Simulation summary

Ni on Si's site near the interface of pseudomorphic Si0.75Ge0.25 on Si(001) (interface 1, 2.1 Å into Si0.75Ge0.25, 4×Si coordination) was studied in HSE06 (remark: one site in one model; this method missed its lab check), where its isotropic 61Ni hyperfine splitting constant of the atom bearing the most spin density, in the -1 charge state equals 32.7 MHz.